Calculated properties

formula, space group, case, theory, remark, energy of formation [eV]
In2Ga5As5Sb2, Cm, "neutral Ga interstitial, 42-atom cell, from the pure elements", DFT (PBEsol), doubtful, 1.65